Calculated properties

Formula	Space group	Case	Method	Remark	Formation energy [eV]
Mo2Ir5Pt	Amm2, #38	neutral point defect Pt_Ir (site 3 of 3), 32-atom cell, from the pure elements	optB88-vdW	doubtful: it includes the strain energy of another functional's geometry	0.29